DFT results

Within r2SCAN+rVV10, substitutional gold on the nickel site in tetragonal RhNiP (P4/nmm) (sublattice concentration 1/8) is found to have a substitution energy of 3.07 eV.
Within HSE06, substitutional nitrogen on the carbon site in hexagonal Mo4InGeC2 (P-6m2) (sublattice concentration 1/8) is found to have a substitution energy of 0.31 eV.
Within r2SCAN+SOC, substitutional arsenic on the antimony site in filled skutterudite SrRu4Sb12 (sublattice concentration 1/24) (remark: doubtful: it includes the strain energy of another functional's geometry) is found to have a substitution energy of 0.03 eV.
Substitutional arsenic on the sulfur site (site 2 of 8) in trigonal ZrTi2SnS8 (P3m1) (sublattice concentration 1/24) was studied in r2SCAN+rVV10, where its substitution energy equals 3.04 eV.
Within HSE06, substitutional tantalum on the tin site in tetragonal CoSn2 (I4/mcm) (sublattice concentration 1/16) is found to have a substitution energy of 0.15 eV.
Within vdW-DF-C09, substitutional oxygen on the phosphorus site (6-fold site) in hexagonal MgFe6P4 (P-6m2) (sublattice concentration 1/12) (remark: doubtful: it includes the strain energy of another functional's geometry) is found to have a substitution energy of 1.30 eV.
Substitutional cadmium on the zinc site (site 2 of 3) in rhombohedral HgZn3Se2Te2 (R3m) (sublattice concentration 1/12) was studied in MACE-MPA-0 (machine-learned potential), where its substitution energy equals -0.05 eV.
Within TM, substitutional tantalum on the lanthanum site in tetragonal LaVO4 (I41/amd) (sublattice concentration 1/6) (remark: doubtful: it includes the strain energy of another functional's geometry) is found to have a substitution energy of 5.47 eV.
Substitutional sulfur on the oxygen site (site 1 of 2) in orthorhombic BaO2 (Cmce) (sublattice concentration 1/16) was studied in PBEsol+D3 (remark: doubtful: it includes the strain energy of another functional's geometry), where its substitution energy equals 0.60 eV.
Fe substituting for Ru in Y5Ru2O12 (C2/m) (1 in 4) was studied in r2SCAN (remark: doubtful: two programs disagree under PBEsol), where its substitution energy equals -0.72 eV.
Substitutional manganese on the molybdenum site in tetragonal TiMoAl4 (I-4m2) (sublattice concentration 1/4) was studied in r2SCAN, where its substitution energy equals -0.28 eV.
Within SevenNet-l3i5 (machine-learned potential), substitutional hafnium on the titanium site in hexagonal La3TiSb5 (P63/mcm) (sublattice concentration 1/4) is found to have a substitution energy of -0.20 eV.